First-principles data

| crystal | case | theory | remark | ¹⁷O quadrupole coupling C_Q (eQV_zz/h) [MHz] |
|---|---|---|---|---|
| amorphous InGaZnO_x (In/Ga/Zn molar ratio 3/1/1) | O atom (bonded to 1 Ga and 2 Zn; 3.18 Å from the defect) at an O vacancy with one H 2.2 Å away (charge -1; as H on metal; the missing O was bonded to 2 In and 1 Zn; the metals nearest to the vacant site are In at 1.6 Å, Zn at 1.7 Å, In at 2.4 Å, Ga at 3.3 Å and In at 3.5 Å) | LAK on r2SCAN geometries | such values missed their lab check; a learned potential made the glass; it may ionize in a larger cell; metals trap two of the electrons, and in HSE06 such forms are almost never as stable as charge +1 | 3.94 |